Calculated properties

Task: estimate the HSE06-D3(BJ) on r²SCAN+rVV10 geometries result for an R-type MoS2 homobilayer with AbA AbA stacking (out-of-plane pressure of 4 GPa, stacking labeled bottom to top, anions in uppercase) (remark: not checked against measurements; sensitive to the layer spacing, which this method didn't relax).
Answer: generalized stacking fault energy (enthalpy) relative to AbA BcB 248.99 meV per unit cell